DFT results

[PBE] V3Mn3Ga2N2 in P-4m2, neutral Mn-on-Ga antisite (next to 4 Mn and 8 V), 40-atom cell, from the pure elements: formation energy E_f = 0.73 eV
[PBE+D3(BJ)] trigonal ordered In0.25Ga0.75Se in P3m1, #156, neutral vacancy on the Ga sublattice (V_{Ga}) (site 2 of 3), 32-atom cell, from the pure elements: formation energy E_f = 2.34 eV
[PBEsol] orthorhombic Pd2BaCTe in Pmm2, #25, neutral vacancy on the Te sublattice (V_{Te}), 30-atom cell, from the pure elements: formation energy E_f = 0.93 eV
[SevenNet-0+D3(BJ) (machine-learned potential)] α-Cs3Sb2Cl9 in P321, neutral Cs vacancy (site 2 of 2), 28-atom cell, from the pure elements: formation energy E_f = 3.94 eV
[PET-OMat-S (machine-learned potential)] tetragonal CrNb2B2 in P4/mbm, #127, neutral vacancy on the Nb sublattice (V_{Nb}), 30-atom cell, from the pure elements: formation energy E_f = 5.49 eV
[RPBE] rhombohedral Al3BAs4 in R3m, #160, neutral vacancy on the Al sublattice (V_{Al}) (site 3 of 3), 32-atom cell, from the pure elements (remark: doubtful: it includes the strain energy of another functional's geometry): formation energy E_f = 2.62 eV
[PBE] SnGeSi4N8 in Pm, neutral N vacancy (site 6 of 8), 28-atom cell, from the pure elements (remark: doubtful): formation energy E_f = 4.75 eV
[PBE] trigonal GaBBi2 in P3m1, #156, neutral vacancy on the Ga sublattice (V_{Ga}), 36-atom cell, from the pure elements: formation energy E_f = -0.63 eV